Calculated properties

1. Mg₃ZnTe₄ in No. 215, +3% isotropic strain within the (111) plane: DFT-HSE06 theoretical band gap 2.42 eV
2. HfPdNi2Ge2 in P4mm, +3% biaxial strain in the (001) plane: HISS+SOC mean density of states in a window of roughly ±0.2 eV centred on EF 0.548 states/eV per atom
3. BaSnWO₆ in No. 149, keeping the BaPtWO₆ lattice: DFT (LDA) ⟨ε∞⟩ 4.076, direction-averaged n(0) 2.019, birefringence n∥ − n⊥ relative to the optic axis -0.242
4. Hf₂W₃ in No. 166, keeping the Ti₂W₃ lattice: DFT-PBEsol (remark: without LO-TO splitting) highest Γ-point phonon frequency 210 cm⁻¹
5. CdSn2Se2Te in P3m1: DFT-r2SCAN mean density of states in a window of roughly ±0.2 eV centred on EF 0.023 states/eV per atom
6. BeZnSi₂Sb₃P in No. 1: r2SCAN+SOC (remark: doubtful: it includes the strain energy of another functional's geometry) formation enthalpy -0.06 eV/atom
7. ilmenite-type cadmium metastannate: HSEsol+SOC theoretical minimum direct band gap 2.955 eV [experiment: band gap 3.07 eV (ilmenite)]
8. ScCu₂In in No. 225, keeping the GdCu₂In lattice: DFT-r2SCAN (remark: without LO-TO splitting) highest Γ-point phonon frequency 184 cm⁻¹
9. TaAuAl in P-62m: DFT-r2SCAN theoretical band gap 0.00 eV
10. Y2CBr2 in R-3m, +1.2% shear strain between [11-20] and [0001]: DD-RSH-CAM theoretical minimum direct band gap 1.937 eV
11. Sr₂Ca₂SbBiO in No. 107, uniaxial strain ε = +1% along [001]: DFT-PBEsol energy relative to the unstrained structure 0.600 meV/atom, axial stress under uniaxial loading (tensile positive) 0.690 GPa
12. Ti₄Cr in No. 87: DFT-r2SCAN (remark: without LO-TO splitting) highest Γ-point phonon frequency 275 cm⁻¹
13. YPtPdIn in No. 216: DFT-HSE06 formation enthalpy -1.07 eV/atom
14. Rb₄SeTe in No. 166: DFT-PBEsol (remark: doubtful) harmonic mean of the directional hole effective masses 2.343 m₀
15. PbMg₄Te₃Se₂ in No. 12: PBEsol+D3(BJ) (remark: doubtful: it includes the strain energy of another functional's geometry) formation enthalpy -0.84 eV/atom
16. IrGe2 in Fm-3m: MS-PBEl formation enthalpy -0.29 eV/atom
17. PrPdSn in P-62m: DFT-r2SCAN mean density of states in a window of roughly ±0.2 eV centred on EF 0.963 states/eV per atom, spin polarisation near the Fermi level 73.36 %, highest spin magnetic moment among all atomic sites 2.147 μB
18. Li₂Ca₄PNSe₂ in No. 139: DFT-PBEsol (remark: doubtful: the cell and its end members may not have kept one structure) mixing energy relative to LiCa₂NSe and LiCa₂PSe in the P4/mmm structure -18.75 meV/atom
19. Ge₃S₂Se₄ in No. 156: rVV10 density 4.866 g/cc, ⟨dNN⟩ 2.565 Å, lattice parameter a 3.620 Å, unit-cell parameter c 17.98 Å, mean bond length between the Ge site and its 6 nearest neighbours 2.574 Å
20. Sc₂SSe₂ in No. 71: DFT-PBEsol compression modulus 54 GPa
21. SrPdO₃ in No. 186: DFT-PBEsol volume per atom 13.7 Å³/atom
22. PdNi₂InSb in No. 156, P = 10 GPa: DFT-PBEsol lowest ω_opt(Γ) (< 0 if imaginary) 97.50 cm⁻¹
23. ScTeBr in C2/m: BEEF-vdW volume per atom 38.3 Å³/atom
24. SrPbF₄ in No. 166: mBJ effective mass of electrons 1.02 m₀